First-principles data

| compound | system | theory | result |
|---|---|---|---|
| vapor-phase conversion of SnCl4 and Al(CH3)3 into Sn(CH3)Cl3 and Al(CH3)2Cl by exchange of ligands | - | ωB97X-D3(BJ) | Sn-C distance (new bond, first product) 2.10 Å; Sn–C Mayer bond order in the first product (new bond) 1.08; charge on Sn in the first product from Hirshfeld population analysis 0.56 e; r(Al–Cl) for the bond formed in the second product 2.11 Å; second-product Mayer bond order for the newly created Al–Cl bond 1.14; Hirshfeld charge of the aluminum atom in the second product 0.58 e |
| gaseous Sn(tBu)⁻ | triplet, anion of: (tert-butyl)tin | ωB97X-D3(BJ) | Sn–C distance (center to ligand) 2.274 Å |
| gaseous SnMe3(NMe2) | name: (dimethylamido)trimethyltin | ωB97X-D3(BJ) | Sn–C distance (center to ligand) 2.128 Å; R_Sn–N 2.034 Å; smallest angle between two Sn–C bonds at the same Sn atom 111 degrees; largest ∠C–Sn–C 113 degrees; smallest C–Sn–N bond angle 106 degrees; maximum C-Sn-N angle 110 degrees |
| vapor-phase conversion of SnCl2 and Al(CH3)3 into Sn(CH3)Cl and Al(CH3)2Cl by exchange of ligands | - | ωB97X-D3(BJ) | Sn-C distance (new bond, first product) 2.16 Å; Sn–C Mayer bond order in the first product (new bond) 1.05; charge on Sn in the first product from Hirshfeld population analysis 0.42 e; r(Al–Cl) for the bond formed in the second product 2.11 Å; second-product Mayer bond order for the newly created Al–Cl bond 1.14; Hirshfeld charge of the aluminum atom in the second product 0.58 e |
| gaseous Sn(CH2Ph)Cl3 | - | PBE0-D3(BJ) | Sn-C internuclear separation (center-ligand) 2.147 Å; Sn-Cl internuclear separation (center-ligand) 2.318 Å; IAO net atomic charge on the central tin atom 1.26 e; q(Sn) of the central atom from Bader analysis 1.90 e |
| gaseous SnMeF⁺ | doublet, cation of: fluoro(methyl)tin | ωB97X-D3(BJ) | R_Sn–C 2.306 Å; R_Sn–F 1.888 Å; C–Sn–F angle 99 degrees |
| gaseous Sn(CH2tBu)Cl3⁻ | doublet, anion of: trichloro(neopentyl)tin | ωB97X-D3(BJ) | Sn–C distance (center to ligand) 2.164 Å; center-to-ligand d_min(Sn–Cl) 2.396 Å; longest Sn–Cl distance from the central atom to a ligand 2.532 Å; smallest C–Sn–Cl bond angle 97 degrees; maximum C-Sn-Cl angle 99 degrees; smallest angle between two Sn–Cl bonds at the same Sn atom 96 degrees |
| gaseous SnEtCl⁺ | doublet, cation of: chloro(ethyl)tin | ωB97X-D3(BJ) | Sn–C distance (center to ligand) 2.372 Å; R_Sn–Cl 2.277 Å; C–Sn–Cl angle 99 degrees |
| gaseous Sn(iPr)(NMe2)3⁺ | doublet, cation of: tris(dimethylamido)(isopropyl)tin | ωB97X-D3(BJ) | Sn–C distance (center to ligand) 2.122 Å; center-to-ligand d_min(Sn–N) 1.966 Å; longest Sn–N distance from the central atom to a ligand 2.218 Å; smallest C–Sn–N bond angle 103 degrees; maximum C-Sn-N angle 124 degrees; smallest angle between two Sn–N bonds at the same Sn atom 95 degrees |
| gaseous SnMeCl3⁺ | doublet, cation of: trichloro(methyl)tin | ωB97X-D3(BJ) | R_Sn–C 2.438 Å; Sn–Cl distance (center to ligand) 2.239 Å; C–Sn–Cl angle 99 degrees; Cl–Sn–Cl angle 118 degrees |
| gaseous SnMe3(SiMe3)⁺ | doublet, cation of: trimethyl(trimethylsilyl)tin | ωB97X-D3(BJ) | Sn–C distance (center to ligand) 2.116 Å; R_Sn–Si 2.783 Å; C–Sn–C angle 117 degrees; C–Sn–Si angle 100 degrees |
| gaseous SnEtCl3⁺ | doublet, cation of: trichloro(ethyl)tin | ωB97X-D3(BJ) | Sn–C distance (center to ligand) 2.413 Å; Sn–Cl distance (center to ligand) 2.245 Å; smallest C–Sn–Cl bond angle 100 degrees; maximum C-Sn-Cl angle 101 degrees; Cl–Sn–Cl angle 117 degrees |
| gaseous SnEt2Cl⁻ | singlet, anion of: chlorodiethyltin | ωB97X-D3(BJ) | Sn–C distance (center to ligand) 2.222 Å; R_Sn–Cl 2.518 Å; C–Sn–C angle 95 degrees; smallest C–Sn–Cl bond angle 93 degrees; maximum C-Sn-Cl angle 94 degrees |